DFT results

r2SCAN predicts that Co4Ga3Ge (Im-3m) has a solar absorptance of a flat surface of 49 %, a T_vis (daylight, 200 nm thick film) of 0.00 %, a plasmonic figure of merit −ε′/ε″ at 555 nm of 0.00 and a spectral reflectance at 555 nm of 49 %.